First-principles data

crystal, space group, case, theory, conduction band minimum below the vacuum level [eV]
dittmarite-type KH2NiPO5, -, "(100)-oriented surface, film thickness 11.0 Å", HSE06, 2.20
YSc2N3, P4/nmm, "(100) surface, 6.5 Å film", HSE06, 1.93
Fr2Na3Br5, C2/m, "(100)-oriented surface, film thickness 13.2 Å", rMGGAC, 0.86
Al4PAs2Sb, I-42m, "(100)-oriented surface, film thickness 14.4 Å", r²SCAN, 4.63
SrCaAg2As2, P-3m1, "(11-20)-oriented surface, film thickness 4.5 Å", HSE06, 2.99
Mg2CdZnO4, Cm, "(010)-oriented surface, film thickness 5.0 Å", PBEsol, 3.85
GdNbO4, C2/c, "(110)-oriented surface, film thickness 14.4 Å", HSEsol, 1.28
InSbTe4, C2/m, "(010)-oriented surface, film thickness 6.5 Å", PBEsol, 4.75